DFT results

With r²SCAN, we obtain for a slab model of the (110) surface of Sc$_2$NiGa (about 9 Å thick (on the ordered crystal's own axes), with Pd for the outermost Ni) a N(E) within ~0.2 eV of E$_F$ of 0.704 states/eV per atom.

With MS1, we obtain for neutral antisite vanadium on the hafnium sublattice in HfVS$_4$ (space group No. 164) (36-atom cell, from the pure elements) (remark: doubtful: it includes the strain energy of another functional's geometry) a defect formation enthalpy ΔH$_f$ of 2.22 eV.

With GGA-PBEsol, we obtain for LaGaSe$_2$(110) (space group No. 63) (8.2 Å film) a N(E) within ~0.2 eV of E$_F$ of 0.205 states/eV per atom.

Calculations on a neutral manganese interstitial in MgMnSn$_4$ (space group No. 69) (24-atom cell) with HSE06 yield a N(E) within ~0.4 eV of E$_F$ of 0.389 states/eV per atom, a near-E$_F$ spin polarization of -1.27 %, a net magnetic moment of the simulation cell (spin only) of 3.968 Bohr magnetons and a largest on-site spin moment of 4.082 Bohr magnetons.